* RbSbTe2 [R-3m]: DFT-LDA (remark: doubtful: it includes the strain energy of another functional's geometry) formation energy -0.5 eV/atom
* ZnRh3 [P-6m2, #187]: AM05 formation energy -0.1 eV/atom
* MgAu2SnSe3Te [Cm, #8]: PET-OMat-S (machine-learned potential) formation energy -0.4 eV/atom
* BP [P63/mmc, #194]: r2SCAN meta-GGA formation energy 0.9 eV/atom; vs observed: BP (phase not stated): formation enthalpy -27.6 kcal/mol (298 K, crystalline, fluorine bomb calorimetry)